First-principles data

crystal & space group & functional & remark & logarithmic volume derivative of the magnetic moment & bulk modulus under hydrostatic loading [GPa] \\
\hline
Co2Pt3Zn & P4/mmm & r2SCAN & - & 0.28 & 215 \\
Ni$_{8}$V & #139 & r2SCAN & - & 2.46 & 225 \\
NdSbSc & #139 & r²SCAN+rVV10 & 4f moments left out & 0.82 & 71.1 \\
Sc6NiP2 & P-62m & r2SCAN & - & 0.33 & 91.4 \\
Te$_{3}$V$_{2}$ & #11 & r2SCAN & - & 0.50 & 48.7 \\
MnNbVSe4 & Cm & r2SCAN & - & 0.72 & 60.5 \\
FeNi2Cu & I4/mmm & r2SCAN & - & 0.42 & 196 \\
Ni4Pt5 & P1 & r2SCAN & - & 0.71 & 221 \\
Co$_{13}$Ga$_{3}$ & #38 & r2SCAN & - & 0.51 & 185 \\
FMo$_{2}$O$_{3}$ & #63 & r²SCAN+U & - & 0.28 & 188 \\
YCo5P2 & Immm & r2SCAN & - & 3.48 & 169 \\
La8YMg2 & C2/m & r2SCAN & - & 2.02 & 26.7 \\
NiTi$_{4}$Zn$_{3}$ & #123 & r2SCAN & - & 1.56 & 124 \\
La6AgAu & I4/mmm & r2SCAN & - & 0.92 & 38.0 \\
Ce7O12 & R-3 & r²SCAN+U & - & 0.14 & 147 \\
AlCo$_{3}$Ti$_{2}$ & #65 & r2SCAN & - & 2.03 & 172 \\
B$_{6}$Ni$_{21}$Si$_{2}$ & #225 & r2SCAN & - & 2.94 & 250 \\
Ce2Co12P7 & P-6 & r2SCAN & - & 1.99 & 201 \\
CuLaNi$_{4}$ & #187 & r2SCAN & - & 2.28 & 140 \\
MnTi$_{2}$ & #139 & r2SCAN & - & 5.10 & 130 \\
Te$_{6}$Ti$_{3}$V & #148 & r²SCAN+rVV10 & - & 1.66 & 45.6 \\
Mg$_{2}$SnTi & #123 & r2SCAN & - & 0.85 & 67.0 \\
Cr$_{8}$GaS$_{16}$Zn$_{3}$ & #160 & r2SCAN & - & 0.56 & 91.4 \\
EuRbS$_{4}$Si & #19 & r²SCAN+rVV10 & - & 0.09 & 24.2 \\